Computed values

According to RPBE against the same structure, NaLaTi2O6 (P21/m) (compare: structure) has a RPBE energy above the lower-energy polymorph in the attempt's report of 11 meV atom⁻¹.
According to RPBE against the same structure, NaMoO2(PO4) (Fddd, No. 70) (compare: structure) has a RPBE energy above the lower-energy polymorph in the attempt's report of 11 meV atom⁻¹.